Formula, Symmetry, Theory, Result
Mg4PtCu, I422, r²SCAN, unscreened plasma energy of free electrons 6.13 eV; least unscreened plasma energy over polarisations 5.08 eV; lowest plasmon 10.15 eV; plasmonic quality −ε1/ε2 at 633 nm 1.2; sunlight absorbed by an opaque piece 23 %; daylight through a 10 nm film 29 %
Ag2Zn5, C2/m, r²SCAN, unscreened plasma energy of free electrons 8.24 eV; least unscreened plasma energy over polarisations 7.15 eV; lowest plasmon 10.87 eV; plasmonic quality −ε1/ε2 at 633 nm 1.0; sunlight absorbed by an opaque piece 20 %; daylight through a 10 nm film 17 %
Mg7Bi5, C2/m, r2SCAN+rVV10, unscreened plasma energy of free electrons 3.27 eV; least unscreened plasma energy over polarisations 0.77 eV; lowest plasmon 13.23 eV; sunlight absorbed by an opaque piece 55 %; daylight through a 10 nm film 28 %; width of hyperbolic range 0.99 eV
Zr2GeAs3, P-4m2, r²SCAN, unscreened plasma energy of free electrons 3.96 eV; least unscreened plasma energy over polarisations 1.79 eV; lowest plasmon 18.52 eV; sunlight absorbed by an opaque piece 47 %; daylight through a 10 nm film 24 %; width of hyperbolic range 0.00 eV
IrPd3Ge2, Ibam, r²SCAN, unscreened plasma energy of free electrons 3.99 eV; least unscreened plasma energy over polarisations 3.87 eV; lowest plasmon 16.98 eV; sunlight absorbed by an opaque piece 49 %; daylight through a 10 nm film 20 %; width of hyperbolic range 0.00 eV
CaPd2Al3, Cmcm, r²SCAN, unscreened plasma energy of free electrons 4.44 eV; least unscreened plasma energy over polarisations 3.73 eV; lowest plasmon 13.55 eV; plasmonic quality −ε1/ε2 at 633 nm 0.19; sunlight absorbed by an opaque piece 41 %; daylight through a 10 nm film 33 %
Zr2TiIr9, P4/mmm, r²SCAN, unscreened plasma energy of free electrons 5.62 eV; least unscreened plasma energy over polarisations 5.22 eV; lowest plasmon 13.29 eV; sunlight absorbed by an opaque piece 38 %; daylight through a 10 nm film 16 %; width of hyperbolic range 0.00 eV
MnFe, P4/mmm, r²SCAN, unscreened plasma energy of free electrons 3.84 eV; least unscreened plasma energy over polarisations 3.21 eV; lowest plasmon 12.32 eV; sunlight absorbed by an opaque piece 43 %; daylight through a 10 nm film 15 %; width of hyperbolic range 0.00 eV
MgAg8Ga6, R-3, r²SCAN, unscreened plasma energy of free electrons 5.41 eV; least unscreened plasma energy over polarisations 5.18 eV; lowest plasmon 10.24 eV; plasmonic quality −ε1/ε2 at 633 nm 1.2; sunlight absorbed by an opaque piece 21 %; daylight through a 10 nm film 20 %
Ta6W5Ga, Immm, r²SCAN, unscreened plasma energy of free electrons 4.42 eV; least unscreened plasma energy over polarisations 4.17 eV; lowest plasmon 23.10 eV; plasmonic quality −ε1/ε2 at 633 nm 0.01; sunlight absorbed by an opaque piece 40 %; daylight through a 10 nm film 19 %
SrNi3Ge2, C2/m, r²SCAN, unscreened plasma energy of free electrons 3.37 eV; least unscreened plasma energy over polarisations 2.27 eV; lowest plasmon 14.86 eV; plasmonic quality −ε1/ε2 at 633 nm 0.45; sunlight absorbed by an opaque piece 40 %; daylight through a 10 nm film 40 %
Ni2GaGe, P21, r²SCAN, unscreened plasma energy of free electrons 3.99 eV; least unscreened plasma energy over polarisations 3.79 eV; lowest plasmon 18.01 eV; plasmonic quality −ε1/ε2 at 633 nm 0.01; sunlight absorbed by an opaque piece 44 %; daylight through a 10 nm film 22 %
La3Mg2Ga4, C2/m, r²SCAN, unscreened plasma energy of free electrons 2.42 eV; least unscreened plasma energy over polarisations 1.72 eV; lowest plasmon 12.41 eV; sunlight absorbed by an opaque piece 46 %; daylight through a 10 nm film 21 %; width of hyperbolic range 0.00 eV
ZrTaZn6, P4/mmm, r²SCAN, unscreened plasma energy of free electrons 4.41 eV; least unscreened plasma energy over polarisations 4.22 eV; lowest plasmon 15.00 eV; sunlight absorbed by an opaque piece 48 %; daylight through a 10 nm film 36 %; width of hyperbolic range 0.00 eV
W2Pd3Pt, Pmm2, r²SCAN, unscreened plasma energy of free electrons 5.40 eV; least unscreened plasma energy over polarisations 3.48 eV; sunlight absorbed by an opaque piece 39 %; daylight through a 10 nm film 15 %; width of hyperbolic range 0.08 eV; mean interband ε2 from 800 to 2500 nm 33
HfTaN, C2/m, r²SCAN, unscreened plasma energy of free electrons 3.50 eV; least unscreened plasma energy over polarisations 2.92 eV; lowest plasmon 20.17 eV; sunlight absorbed by an opaque piece 45 %; daylight through a 10 nm film 25 %; width of hyperbolic range 0.00 eV
Co2NiPt, I-4m2, r²SCAN, unscreened plasma energy of free electrons 6.41 eV; least unscreened plasma energy over polarisations 6.22 eV; plasmonic quality −ε1/ε2 at 633 nm 0.35; sunlight absorbed by an opaque piece 29 %; daylight through a 10 nm film 16 %; width of hyperbolic range 0.00 eV
Ca2IrGa2, C2/m, r²SCAN, unscreened plasma energy of free electrons 2.93 eV; least unscreened plasma energy over polarisations 1.88 eV; lowest plasmon 12.94 eV; plasmonic quality −ε1/ε2 at 633 nm 0.06; sunlight absorbed by an opaque piece 45 %; daylight through a 10 nm film 31 %
Ca3Y5, P4/mmm, r²SCAN, unscreened plasma energy of free electrons 1.42 eV; least unscreened plasma energy over polarisations 0.41 eV; lowest plasmon 10.47 eV; plasmonic quality −ε1/ε2 at 633 nm 0.51; sunlight absorbed by an opaque piece 42 %; daylight through a 10 nm film 40 %
K3AgAu2Cl9, P-3m1, r2SCAN+rVV10, unscreened plasma energy of free electrons 2.65 eV; least unscreened plasma energy over polarisations 2.20 eV; lowest plasmon 2.27 eV; width of clear window above plasmon 1.64 eV; plasmonic quality −ε1/ε2 at 633 nm 1.3; sunlight absorbed by an opaque piece 48 %
BaZn3Ga4, P4/mmm, r²SCAN, unscreened plasma energy of free electrons 5.59 eV; least unscreened plasma energy over polarisations 3.23 eV; lowest plasmon 11.92 eV; plasmonic quality −ε1/ε2 at 633 nm 0.35; sunlight absorbed by an opaque piece 31 %; daylight through a 10 nm film 21 %
Fe2PtAl, F-43m, r²SCAN, unscreened plasma energy of free electrons 5.87 eV; lowest plasmon 18.03 eV; plasmonic quality −ε1/ε2 at 633 nm 0.31; sunlight absorbed by an opaque piece 40 %; daylight through a 10 nm film 28 %; mean interband ε2 from 800 to 2500 nm 20
Pb2Sb2O7, Fd-3m, r²SCAN, unscreened plasma energy of free electrons 1.68 eV; lowest plasmon 13.67 eV; interband onset 0.58 eV; sunlight absorbed by an opaque piece 85 %; daylight through a 10 nm film 87 %; mean interband ε2 from 800 to 2500 nm 1.0
Sc2W2Si2C, C2/m, r²SCAN, unscreened plasma energy of free electrons 2.74 eV; least unscreened plasma energy over polarisations 2.42 eV; lowest plasmon 19.63 eV; sunlight absorbed by an opaque piece 48 %; daylight through a 10 nm film 23 %; width of hyperbolic range 0.00 eV